Calculated properties

Si (Fd-3m) with Sn on 0.463% of the Si sites (2.3×10²⁰ cm⁻³), periodic array of neutral dopants, at the undoped r2SCAN lattice, no spin-orbit coupling; r2SCAN (remark: the same calculation in HSE06 missed its lab check); calculated E_g(doped) − E_g(undoped), taken between host-like band edges -0.010 eV
SnO2 (P42/mnm) with Si on 2.08% of the Sn sites (5.7×10²⁰ cm⁻³), periodic array of neutral dopants, at the undoped r2SCAN lattice, no spin-orbit coupling; LAK on r2SCAN geometries (remark: the same calculation in HSE06 missed its lab check); calculated E_g(doped) − E_g(undoped), taken between host-like band edges -0.130 eV
tungsten-doped R3m InGaZnO4 with a dopant concentration of 1.4×10²¹ cm⁻³ (11.1% of the zinc sites), Ga and Zn ordered into separate layers, periodic C_1h impurity centers in the neutral charge state, lattice vectors from r2SCAN before doping, SOC off; r2SCAN (remark: the same calculation in HSE06 missed its lab check); calculated E_g(doped) − E_g(undoped), taken between host-like band edges 0.127 eV
Si3Ge (space group P-4m2) in which Sn replaces 3.12% of the Ge atoms (3.8×10²⁰ cm⁻³), periodically doped ordered alloy, neutral impurities, r2SCAN cell parameters from before doping, excluding SOC; HSE06 on r2SCAN geometries (remark: this method missed its lab check); calculated E_g(doped) − E_g(undoped), taken between host-like band edges -0.021 eV
heavily As-doped 4H-SiC (P6_3mc) with 2.08% substitution on the Si sublattice (1.0×10²¹ cm⁻³), ordered neutral k-site dopants, 4 C neighbors, undoped-host lattice (r2SCAN), site sym. 3m, w/o SOC; LAK on r2SCAN geometries (remark: the same calculation in HSE06 missed its lab check; another form is close in energy, and other methods may prefer it); calculated E_g(doped) − E_g(undoped), taken between host-like band edges -0.039 eV
Si (Fd-3m) doped with 1.85 at.% substitutional Bi (9.2×10²⁰ cm⁻³), neutral dopants in a periodic supercell, undoped r2SCAN lattice parameters, without SOC; LAK on r2SCAN geometries (remark: the same calculation in HSE06 missed its lab check); calculated E_g(doped) − E_g(undoped), taken between host-like band edges -0.079 eV
tantalum-doped 2H-WSe2 (P63/mmc) at a doping level of 6.7×10²⁰ atoms/cm³ (4.17% W-site substitution), bulk layered material, ordered neutral dopants, lattice constants fixed at pristine r2SCAN+rVV10 values, SOC neglected; HSE06 on r2SCAN+rVV10 geometries (remark: this method missed its lab check); calculated E_g(doped) − E_g(undoped), taken between host-like band edges -0.070 eV
Si (Fd-3m) doped with 1.56 at.% substitutional Pb (7.7×10²⁰ cm⁻³), neutral dopants in a periodic supercell, undoped r2SCAN lattice parameters, without SOC; LAK on r2SCAN geometries (remark: the same calculation in HSE06 missed its lab check); calculated E_g(doped) − E_g(undoped), taken between host-like band edges -0.089 eV
SiGe (F-43m) with In on 3.12% of the Si sites (7.3×10²⁰ cm⁻³), ordered alloy, periodic array of neutral dopants, at the undoped r2SCAN lattice, no spin-orbit coupling; LAK on r2SCAN geometries (remark: the same calculation in HSE06 missed its lab check); calculated E_g(doped) − E_g(undoped), taken between host-like band edges -0.140 eV
bulk GaAs (F-43m) in which 1.56% of the arsenic sites are occupied by sulfur (impurity density 3.4×10²⁰ cm⁻³), neutral dopants in a periodic supercell, undoped r2SCAN lattice parameters, without SOC; TASK on r2SCAN geometries (remark: the same calculation in HSE06 missed its lab check); calculated E_g(doped) − E_g(undoped), taken between host-like band edges -0.075 eV
tetragonal SnO2 (P42/mnm) doped with 8.6×10²⁰ cm⁻³ F (1.56% of the O sites), neutral dopants in a periodic supercell, undoped r2SCAN lattice parameters, without SOC; LAK on r2SCAN geometries (remark: the same calculation in HSE06 missed its lab check); calculated E_g(doped) − E_g(undoped), taken between host-like band edges -0.056 eV
zinc-blende SiC (3C, F-43m) containing 7.6×10²⁰ Sn atoms/cm³ in place of 1.56% of the Si atoms, neutral dopants in a periodic supercell, undoped r2SCAN lattice parameters, without SOC; LAK on r2SCAN geometries (remark: the same calculation in HSE06 missed its lab check); calculated E_g(doped) − E_g(undoped), taken between host-like band edges -0.017 eV
beta-Ga2O3 (C2/m) containing 1.6×10²¹ tin atoms per cubic centimeter in place of 4.17% of its gallium atoms, periodically repeated neutral dopants, site with 6 O neighbors and point symmetry m, r2SCAN lattice constants of the pristine host, no SOC; LAK on r2SCAN geometries (remark: the same calculation in HSE06 missed its lab check); calculated E_g(doped) − E_g(undoped), taken between host-like band edges -0.071 eV
zinc-blende SiC (3C, F-43m) containing 4.5×10²⁰ B atoms/cm³ in place of 0.926% of the Si atoms, neutral dopants in a periodic supercell, undoped r2SCAN lattice parameters, without SOC; TASK on r2SCAN geometries (remark: the same calculation in HSE06 missed its lab check); calculated E_g(doped) − E_g(undoped), taken between host-like band edges -0.035 eV
In2O3 (cubic, Ia-3) with 6.25% Si occupancy of the In sublattice (1.9×10²¹ cm⁻³), neutral dopants periodically arranged on sites of symmetry -3 with 6-fold oxygen coordination, undoped lattice constants from r2SCAN, SOC omitted; LAK on r2SCAN geometries (remark: the same calculation in HSE06 missed its lab check; another form is close in energy, and other methods may prefer it); calculated E_g(doped) − E_g(undoped), taken between host-like band edges -0.131 eV
bulk SiGe (F-43m) in which 3.7% of the germanium sites are occupied by gallium (impurity density 8.7×10²⁰ cm⁻³), periodically doped ordered alloy, neutral impurities, r2SCAN cell parameters from before doping, excluding SOC; TASK on r2SCAN geometries (remark: the same calculation in HSE06 missed its lab check); calculated E_g(doped) − E_g(undoped), taken between host-like band edges -0.074 eV
titanium-doped R3m InGaZnO4 with a dopant concentration of 3.1×10²¹ cm⁻³ (25% of the indium sites), gallium and zinc occupying different crystal layers, neutral dopant superlattice, r2SCAN cell parameters of the undoped host, SOC excluded; TASK on r2SCAN geometries (remark: the same calculation in HSE06 missed its lab check; dopant states pin the Fermi level, so the carrier count is an estimate); calculated E_g(doped) − E_g(undoped), taken between host-like band edges 0.222 eV
In2O3 (Ia-3) doped with tungsten to 9.5×10²⁰ cm⁻³ (3.12% of the indium sites), neutral dopants periodically arranged on sites of symmetry 2 with 6-fold oxygen coordination, undoped lattice constants from r2SCAN, SOC omitted; LAK on r2SCAN geometries (remark: the same calculation in HSE06 missed its lab check; another form is close in energy, and other methods may prefer it); calculated E_g(doped) − E_g(undoped), taken between host-like band edges 0.070 eV
zinc-blende SiC (3C, F-43m) containing 4.5×10²⁰ Te atoms/cm³ in place of 0.926% of the C atoms, neutral dopants in a periodic supercell, undoped r2SCAN lattice parameters, without SOC; LAK on r2SCAN geometries (remark: the same calculation in HSE06 missed its lab check); calculated E_g(doped) − E_g(undoped), taken between host-like band edges -0.132 eV
Si (Fd-3m) doped with 1.85 at.% substitutional C (9.2×10²⁰ cm⁻³), neutral dopants in a periodic supercell, undoped r2SCAN lattice parameters, without SOC; LAK on r2SCAN geometries (remark: the same calculation in HSE06 missed its lab check; other states lie between the host-like edges); calculated E_g(doped) − E_g(undoped), taken between host-like band edges -0.021 eV
ZnO:Hf (P6_3mc, N_Hf = 8.8×10²⁰ cm⁻³, substitutional on 2.08% of the Zn sublattice), neutral dopants in a periodic supercell, undoped r2SCAN lattice parameters, without SOC; r2SCAN (remark: the same calculation in HSE06 missed its lab check); calculated E_g(doped) − E_g(undoped), taken between host-like band edges -0.037 eV
P42/mnm SnO2 with [Zr_Sn] = 1.1×10²¹ cm⁻³ (4.17% of Sn sites), neutral dopants in a periodic supercell, undoped r2SCAN lattice parameters, without SOC; TASK on r2SCAN geometries (remark: the same calculation in HSE06 missed its lab check); calculated E_g(doped) − E_g(undoped), taken between host-like band edges 0.190 eV
β-Ga2O3 (C2/m) containing F_O defects at 9.5×10²⁰ cm⁻³ (1.67% of all O sites), periodic neutral impurity centers of C_s symmetry, first shell of 3 Ga with 1 in tetrahedral coordination, pristine r2SCAN lattice vectors, non-SOC calculation; TASK on r2SCAN geometries (remark: the same calculation in HSE06 missed its lab check; another form is close in energy, and other methods may prefer it); calculated E_g(doped) − E_g(undoped), taken between host-like band edges -0.077 eV
tetragonal SnO2 (P42/mnm) doped with 8.6×10²⁰ cm⁻³ W (3.12% of the Sn sites), neutral dopants in a periodic supercell, undoped r2SCAN lattice parameters, without SOC; r2SCAN (remark: the same calculation in HSE06 missed its lab check); calculated E_g(doped) − E_g(undoped), taken between host-like band edges 0.093 eV